When Lu2HgO4 (#12) is calculated with r2SCAN, the formation energy from the elements is -2.85 eV atom⁻¹.

We ran PBEsol on Ta2Mo2C3 (C2/m) and found that its formation energy from the elements is -0.44 eV atom⁻¹.